Simulation summary

Task: estimate the PBEsol result for the close-packed step with a triangular microfacet (type B) between (111) terraces of Cu (copper) (Fm-3m) (non-reconstructed, one atomic layer in height) (remark: not checked against measurements; fitted to a few narrow terraces).
Answer: step interaction parameter A (E_int/L = A/w² for step length L and terrace width w) 212 meV Å

Q: What does RPBE on rescaled PBEsol geometries give for the [-111]-oriented step edge on the (211) face of Mo (molybdenum) (Im-3m) (non-reconstructed, one atomic layer in height) (remark: not checked against measurements; not resolved from the numerical error)?
A: The step interaction parameter A (E_int/L = A/w² for step length L and terrace width w) is -230 meV Å.

Q: What does r²SCAN+rVV10 on rescaled PBEsol geometries give for the [011]-oriented step edge on the (100) face of Ir (iridium) (Fm-3m) (non-reconstructed, one atomic layer in height) (remark: not checked against measurements; not converged with the slab's thickness or the k-mesh; fitted to a few narrow terraces)?
A: The step interaction parameter A (E_int/L = A/w² for step length L and terrace width w) is 323 meV Å.

Task: estimate the LDA on rescaled PBEsol geometries result for the [011]-oriented step edge on the aluminum-terminated (100) face of NiAl (nickel monoaluminide) (Pm-3m) (non-reconstructed, one atomic layer in height) (remark: not checked against measurements; fitted to a few narrow terraces).
Answer: step interaction parameter A (E_int/L = A/w² for step length L and terrace width w) 372 meV Å

Q: What does RPBE on rescaled PBEsol geometries give for the [011]-oriented step edge on the (100) face of Al (aluminum) (Fm-3m) (non-reconstructed, one atomic layer in height) (remark: not checked against measurements; not converged with the slab's thickness or the k-mesh; not resolved from the numerical error)?
A: The step interaction parameter A (E_int/L = A/w² for step length L and terrace width w) is -1 meV Å.

Q: What does r²SCAN+rVV10 on rescaled PBEsol geometries give for the [010]-oriented step edge on the (100) face of Rh (rhodium metal) (Fm-3m) (non-reconstructed, one atomic layer in height) (remark: not checked against measurements; run without spin, though a magnetic state lies lower; not resolved from the numerical error)?
A: The step interaction parameter A (E_int/L = A/w² for step length L and terrace width w) is 67 meV Å.

Q: What does PBEsol give for the step along [010] on the Al-ended (100) surface of RuAl (Pm-3m) (unreconstructed, one layer high) (remark: not checked against measurements; not resolved from the numerical error)?
A: The step interaction parameter A (E_int/L = A/w² for step length L and terrace width w) is 320 meV Å.